1. a single Mo adatom on Ru(0001) with a quarter monolayer of Cl: r²SCAN+rVV10 (remark: it has partly or wholly broken a bond of the surface; probably depends on the cell's size; the slab's magnetism may be an artefact; the added element's arrangement is assumed) nearest Ru neighbor distance in the transition-state geometry of the most favorable hop 2.23 Å, height above the topmost atom of the clean surface at the saddle point of the lowest-barrier hop -0.12 Å, q_Bader(TS), lowest-barrier hop 1.00 e, absolute Hirshfeld spin moment of the adatom at the saddle point of the easiest hop 0.00 μB